oxygen vacancy (V_O) after addition of H and F, in the interfacial region of amorphous SiO2 on amorphous InGaZnO4 (model 2), 6.6 Å into the amorphous InGaZnO4 from interface 1 by hybrid DFT (HSE06) (remark: one site in one model; a nearby site is lower; a lower state of another sort isn't counted; a lower structure may be missing; not checked against measurements) → passivation reaction energy (negative if exothermic) exchanging atoms with H2 molecules and F2 molecules (Fermi level at mid-gap of amorphous InGaZnO4) -5.72 eV, passivation reaction energy (negative if exothermic) from HF (Fermi level at mid-gap of amorphous InGaZnO4) -2.82 eV
V_O + H + F complex near the a-Al2O3/a-InGaZnO4 interface, 2.4 Å into the amorphous InGaZnO4 from interface 1 by HISS (remark: one site in one model; a nearby site is lower; a lower state of another sort isn't counted; a lower structure may be missing; not checked against measurements) → passivation reaction energy (negative if exothermic) exchanging atoms with H2 molecules and F2 molecules (Fermi level at mid-gap of amorphous InGaZnO4) -5.97 eV, passivation reaction energy (negative if exothermic) from HF (Fermi level at mid-gap of amorphous InGaZnO4) -2.93 eV
V_O + H + F complex near the a-Al2O3/a-InGaZn4O7 interface, 0.2 Å into the amorphous Al2O3 from interface 1 by hybrid DFT (HSE06) (remark: one site in one model; a nearby site is lower; a lower state of another sort isn't counted; a lower structure may be missing; not checked against measurements) → passivation reaction energy (negative if exothermic) exchanging atoms with H2 molecules and F2 molecules (Fermi level at mid-gap of amorphous InGaZn4O7) -4.66 eV, passivation reaction energy (negative if exothermic) from HF (Fermi level at mid-gap of amorphous InGaZn4O7) -1.76 eV